Simulation summary

[DFT (r2SCAN)] monoclinic Cd2Ti3O8 in C2/m: static dielectric constant = 39.5
[DFT (r2SCAN)] monoclinic Y2(CO3)2(SO4) in C2/c: formation energy = -2.36 eV/atom
[r²SCAN with independent particles and HSE06's gap, where absorption reaches 1 per μm] orthorhombic CdSiSe2S in C2221 (remark: by direct transitions alone, 0.17 eV above the indirect gap): photon energy at which absorption reaches 1 per μm = 3.36 eV
[DFT (r2SCAN)] hexagonal TlInSe2 (thallium indium diselenide) in P63/mmc: static dielectric constant = 39.9
[phonons alone in PBEsol, at 300 K] monoclinic CsPd2As2 in C2/m: mean free path of electrons at 300 K = 6.4 nm
[DFT (r2SCAN)] monoclinic Ca3N in C2/m: theoretical band gap = 0.00 eV
[optB86b-vdW] trigonal AsPTe2I2 in P3m1: density = 5.57 g/cm³, energy above competing phases = 52 meV/atom
[r²SCAN+rVV10] Rb2GeI2Br2 in I4/mmm: formation energy = -1.27 eV/atom
[RPBE] orthorhombic YNi2RhPt2 in Cmmm, compare: mixture: volume in RPBE = 16.64 Å³ per atom, formation energy in RPBE = -0.542 eV per atom, largest moment on an atom in RPBE = 0.00 μB
[r²SCAN+rVV10] rhombohedral NaBiTe2 in R-3m: volume = 32.3 Å³/atom
[r²SCAN, for the best-conducting or the mean polarisation] CaPdSn2 in Cmcm: energy of the lowest plasmon for the best-conducting or the mean polarisation = 13.20 eV
[hybrid DFT (HSE06)] LaMgO(BO3) in Pnma: volume = 11.6 Å³/atom